PBEsol ΔSCF on r2SCAN geometries predicts that a complex of substitutional Bi and substitutional C (Bi_Si–C_Si) in Si (charge +1, atom: Bi with 1 C at 2.40 Å and 3 Si at 2.66 Å, part of the defect) (remark: such values missed their lab check, which had only other elements; one k-point can split like atoms by about 0.3 eV; the frozen core may make Bi's shifts too large; less sure, as charge may have moved towards the hole) has a Bi 4f core-level binding energy shift relative to substitutional Bi on the Si site in charge state +1 of 0.22 eV.